DFT results

When trigonal AgHg2NbF6 (space group P-31m, trigonal) is calculated with r2SCAN, for the best-conducting or the mean polarisation, the photon energy at which transitions between bands give an ε2 of 1 for the best-conducting or the mean polarisation is 1.12 eV and the energy of the lowest plasmon for the best-conducting or the mean polarisation is 3.44 eV. We ran r2SCAN+rVV10, for the best-conducting or the mean polarisation on rhombohedral LiBe2O2 (space group R-3m, rhombohedral) and found that its photon energy at which transitions between bands give an ε2 of 1 for the best-conducting or the mean polarisation is 6.30 eV and its energy of the lowest plasmon for the best-conducting or the mean polarisation is 2.54 eV. We ran r2SCAN+rVV10, for the best-conducting or the mean polarisation on orthorhombic Hg4TaCl6 (space group Cmcm, orthorhombic) and found that its photon energy at which transitions between bands give an ε2 of 1 for the best-conducting or the mean polarisation is 3.09 eV and its energy of the lowest plasmon for the best-conducting or the mean polarisation is 2.85 eV. We ran r2SCAN+rVV10, for the best-conducting or the mean polarisation on orthorhombic KTh2Se6 (space group Immm, orthorhombic) and found that its photon energy at which transitions between bands give an ε2 of 1 for the best-conducting or the mean polarisation is 1.48 eV and its energy of the lowest plasmon for the best-conducting or the mean polarisation is 14.71 eV. When Li2Sb (space group Pmmn) (wavelength: 555, thickness: 10) is calculated with PBEsol, for the best-conducting or the mean polarisation, the photon energy at which transitions between bands give an ε2 of 1 for the best-conducting or the mean polarisation is 0.78 eV. We ran r2SCAN+D4, for the best-conducting or the mean polarisation on hexagonal ZrBr3 (zirconium tribromide) (space group P6_3/mcm, hexagonal) and found that its photon energy at which transitions between bands give an ε2 of 1 for the best-conducting or the mean polarisation is 0.35 eV. When hexagonal LiLuI3 (space group P6_322, hexagonal) is calculated with r2SCAN+rVV10, for the best-conducting or the mean polarisation, the photon energy at which transitions between bands give an ε2 of 1 for the best-conducting or the mean polarisation is 4.72 eV and the energy of the lowest plasmon for the best-conducting or the mean polarisation is 1.77 eV. We ran r2SCAN, for the best-conducting or the mean polarisation on CsSe (space group P63/m) and found that its photon energy at which transitions between bands give an ε2 of 1 for the best-conducting or the mean polarisation is 2.93 eV and its energy of the lowest plasmon for the best-conducting or the mean polarisation is 1.68 eV. When trigonal LuBr2 (space group P-3m1, trigonal) is calculated with r2SCAN+rVV10, for the best-conducting or the mean polarisation, the photon energy at which transitions between bands give an ε2 of 1 for the best-conducting or the mean polarisation is 0.85 eV and the energy of the lowest plasmon for the best-conducting or the mean polarisation is 2.33 eV. When Na5Pt3B (space group P-62m) is calculated with r2SCAN, for the best-conducting or the mean polarisation, the photon energy at which transitions between bands give an ε2 of 1 for the best-conducting or the mean polarisation is 0.34 eV and the energy of the lowest plasmon for the best-conducting or the mean polarisation is 1.35 eV. We ran r2SCAN+D4, for the best-conducting or the mean polarisation on hexagonal ZrCl3 (zirconium trichloride) (space group P6_3/mcm, hexagonal) and found that its photon energy at which transitions between bands give an ε2 of 1 for the best-conducting or the mean polarisation is 0.43 eV. When 2H-niobium ditelluride is calculated with r2SCAN+rVV10, for the best-conducting or the mean polarisation, the photon energy at which transitions between bands give an ε2 of 1 for the best-conducting or the mean polarisation is 0.57 eV and the energy of the lowest plasmon for the best-conducting or the mean polarisation is 18.42 eV. When orthorhombic TaNCl (space group Pmmn, orthorhombic) is calculated with r2SCAN+rVV10, for the best-conducting or the mean polarisation, the photon energy at which transitions between bands give an ε2 of 1 for the best-conducting or the mean polarisation is 0.37 eV and the energy of the lowest plasmon for the best-conducting or the mean polarisation is 3.06 eV. When rhombohedral Lu2B2N (space group R-3m, rhombohedral) is calculated with r2SCAN, for the best-conducting or the mean polarisation, the photon energy at which transitions between bands give an ε2 of 1 for the best-conducting or the mean polarisation is 0.99 eV and the energy of the lowest plasmon for the best-conducting or the mean polarisation is 1.04 eV. When hexagonal SrPtSb (space group P-6m2, hexagonal) is calculated with r2SCAN, for the best-conducting or the mean polarisation, the photon energy at which transitions between bands give an ε2 of 1 for the best-conducting or the mean polarisation is 0.87 eV and the energy of the lowest plasmon for the best-conducting or the mean polarisation is 3.32 eV. When 1T-hafnium ditelluride is calculated with r2SCAN+rVV10, for the best-conducting or the mean polarisation, the photon energy at which transitions between bands give an ε2 of 1 for the best-conducting or the mean polarisation is 0.86 eV. When monoclinic K5As4 (space group C2/m, monoclinic) is calculated with r2SCAN, for the best-conducting or the mean polarisation, the photon energy at which transitions between bands give an ε2 of 1 for the best-conducting or the mean polarisation is 0.71 eV and the energy of the lowest plasmon for the best-conducting or the mean polarisation is 1.04 eV. When trigonal Ca2HgN (space group P-3m1, trigonal) is calculated with r2SCAN+rVV10, for the best-conducting or the mean polarisation, the photon energy at which transitions between bands give an ε2 of 1 for the best-conducting or the mean polarisation is 0.54 eV and the energy of the lowest plasmon for the best-conducting or the mean polarisation is 2.41 eV. When tetragonal TeI4F2 (space group I4/mmm, tetragonal) is calculated with r2SCAN, for the best-conducting or the mean polarisation, the photon energy at which transitions between bands give an ε2 of 1 for the best-conducting or the mean polarisation is 4.42 eV and the energy of the lowest plasmon for the best-conducting or the mean polarisation is 3.51 eV. When Ba2As (space group R-3m) is calculated with r2SCAN+rVV10, for the best-conducting or the mean polarisation, the photon energy at which transitions between bands give an ε2 of 1 for the best-conducting or the mean polarisation is 0.97 eV and the energy of the lowest plasmon for the best-conducting or the mean polarisation is 0.82 eV. We ran r2SCAN+rVV10, for the best-conducting or the mean polarisation on KZr2Te6 (space group Immm) and found that its photon energy at which transitions between bands give an ε2 of 1 for the best-conducting or the mean polarisation is 0.41 eV and its energy of the lowest plasmon for the best-conducting or the mean polarisation is 15.18 eV. We ran r2SCAN+rVV10, for the best-conducting or the mean polarisation on hexagonal BaPtSb (space group P-6m2, hexagonal) and found that its photon energy at which transitions between bands give an ε2 of 1 for the best-conducting or the mean polarisation is 0.40 eV. When orthorhombic KGeTe (space group Cmcm, orthorhombic) is calculated with r2SCAN, for the best-conducting or the mean polarisation, the photon energy at which transitions between bands give an ε2 of 1 for the best-conducting or the mean polarisation is 0.74 eV and the energy of the lowest plasmon for the best-conducting or the mean polarisation is 2.81 eV. We ran r2SCAN, for the best-conducting or the mean polarisation on orthorhombic Lu2YS4 (space group Cmmm, orthorhombic) and found that its photon energy at which transitions between bands give an ε2 of 1 for the best-conducting or the mean polarisation is 3.23 eV and its energy of the lowest plasmon for the best-conducting or the mean polarisation is 1.66 eV.